{"compound": "3C-CSi", "space_group": "No. 216", "system": "substitutional Cu on the C site, defect charge +2, spin moment 1 μ_B, 1×10²⁰ defects per cm³, 300 K, BTE-RTA, phonon-electron scattering not included", "method": "r2SCAN + T-matrix and Boltzmann transport", "remark": "this method missed its lab check on dopants that give free carriers; the defect's scattering is probably a little low; leaves out scattering by the defect's spin or reorientation; may not be converged in the phonon mesh; rough, as its electronic state depends on the k-points", "cut-off frequency below which phonon modes account for 50% of the lattice heat conduction [THz]": 1.9, "phonon mean free path at 50% cumulative thermal conductivity [nm]": 1200}
{"compound": "β-N4Si3", "system": "substitutional C on the N site, 2c (on the threefold axis) N site, charge +1, C relaxed off the site, no free-carrier scattering, 1e20 defects/cm³, 300 K, relaxation-time approximation", "method": "r2SCAN + T-matrix and Boltzmann transport", "remark": "this method missed its lab check on dopants that give free carriers; the defect's scattering is probably a little low; this method makes the pure crystal's conductivity far too high", "cut-off frequency below which phonon modes account for 50% of the lattice heat conduction [THz]": 4.0, "phonon mean free path at 50% cumulative thermal conductivity [nm]": 380}